Simulation summary

1. β-Ga₂O₃ (space group No. 12), pair made of Ga-site Li and Ga-site In, charge -1, spin 1/2, on the Ga site with 4 O at a mean 1.84 Å and the Ga site with 6 O at a mean 2.00 Å, about C1 symmetry, nucleus: Li with 4 O at 1.83 to 2.00 Å, part of the defect, 2.0 Å from the atom with the most spin: PBEsol on HSE06 geometries isotropic ⁷Li hyperfine coupling a -2.81 MHz, axial ⁷Li hyperfine coupling b (A∥ = a + 2b) 1.74 MHz, quadrupole coupling eQVzz/h of ⁷Li -0.15 MHz, net spin on the atom (in its Voronoi cell) -0.003 electrons
2. wurtzite OZn, pair made of the Li interstitial and Zn-site Cu, charge +1, spin 1/2, about C1 symmetry, nucleus: Li with 3 O at 1.87 to 1.97 Å, 1 Cu at 2.41 Å and 5 Zn at 2.41 to 2.54 Å, part of the defect, 2.41 Å from the atom with the most spin: HSE06 hybrid DFT isotropic ⁷Li hyperfine coupling a -1.01 MHz, axial ⁷Li hyperfine coupling b (A∥ = a + 2b) 1.65 MHz, quadrupole coupling eQVzz/h of ⁷Li -0.17 MHz, net spin on the atom (in its Voronoi cell) -0.003 electrons
3. wurtzite AlN (space group No. 186), Al-site Li, charge +1, spin 3/2, about C3v symmetry, nucleus: Li with 4 N at 2.01 to 2.10 Å, part of the defect, 2.09 Å from the atom with the most spin: r2SCAN on HSE06 geometries isotropic ⁷Li hyperfine coupling a -7.12 MHz, axial ⁷Li hyperfine coupling b (A∥ = a + 2b) -0.91 MHz, quadrupole coupling eQVzz/h of ⁷Li 0.12 MHz, net spin on the atom (in its Voronoi cell) 0.117 electrons